Calculated properties

Calculations on an O vacancy with added N near the interface of amorphous HfO2 on amorphous SiO2 (1.2 Å into the amorphous HfO2 from interface 1) with HISS (remark: one site in one model; a nearby site is lower; a lower state of another sort isn't counted; a lower structure may be missing; the passivant doesn't stay bonded at the defect; includes a wider rearrangement of the stack; an unsure charge correction; not checked against measurements) yield a dissociation energy for release of a free N atom, EF = E_VBM of a-HfO2 of 8.90 eV.